Computed values

(1 1 0)-oriented PtLaAs surface (space group I41md, No. 109), film thickness 7.4 Å / r²SCAN / ionization potential (IP): 3.59 eV
(1 0 0)-oriented tetragonal BaO2 surface (space group I4/mmm, No. 139), film thickness 20.8 Å / HSE12 / ionization potential (IP): 4.57 eV